Computed values

According to DFT-HSE06, AlKTeSe in C2/c has a computed band gap of 3.4 eV.

According to DFT-HSE06, Ga2SiS2 in P-3m1 has a computed band gap of 1.8 eV.

At the DFT-r2SCAN level, SrCs2O2(0001) in R-3m shows a surface energy of 0.0 J/m².

According to r2SCAN+U, Ta2Hf2Cu3O12(201) in Pn-3 (remark: may be polar) has a surface energy of 1.6 J/m².

At the r2SCAN+D4 level, Sc6AsTe7I7 in P321 shows a formation energy of -1.2 eV per atom.

At the DFT-r2SCAN level, the (010) surface of BeZnGe2As4 in Pc shows a surface energy of 0.9 J/m².

According to DFT-r2SCAN, the (10-12) surface of GaSiAsO6 in P312 (remark: may be polar) has a surface energy of 1.2 J/m².

According to an optimally tuned hybrid with spin-orbit coupling, InAsO4 in Pbcn has a computed band gap of 4.4 eV.

According to DFT-r2SCAN, CaCs2SiO4 in I-4 has a volume of 20 Å³ per atom.

According to DFT-r2SCAN, InTi2N MAX phase has a formation energy of -1.2 eV per atom.

At the r2SCAN+rVV10 level, GeSi5 in Pbam shows a formation energy of 0.0 eV per atom.

At the DFT-HSE06 level, TaTlF8 in Cmmm shows a computed least direct gap of 6.18 eV and a computed band gap with spin-orbit coupling of 5.89 eV.